First-principles data

vacant O site near the interface of amorphous Al2O3 on bixbyite-phase In2O3(001), distance to interface 1 = 5.2 Å, in a-Al2O3, Al coordination number 3 by HISS (remark: one site in one model; the defect moves or rebonds away from this site; a nearby site is lower; a lower state of another sort isn't counted; not converged with the cell's size; a lower structure may be missing; the same calculation in HSE06 missed its lab check) → EV-referenced ε(+2/+1) of bixbyite In2O3 2.90 eV